Computed values

* Ti₂AlN (space group P6₃/mmc), MAX phase, shear system (0001)[1-100], all other stress components held at zero: r²SCAN distance between the Ti-Al neighbours that the load stretches most (at 0% shear strain) 2.822 Å, distance between the Ti-Al neighbours that the load stretches most (at 1.4% shear strain) 2.846 Å, distance between the Ti-Al neighbours that the load stretches most (at 3.5% shear strain) 2.889 Å, distance between the Ti-Al neighbours that the load stretches most (at 7% shear strain) 2.978 Å, distance between the Ti-Al neighbours that the load stretches most (at 10.5% shear strain) 3.105 Å, distance between the Ti-Al neighbours that the load stretches most (at 12.2% shear strain) 3.196 Å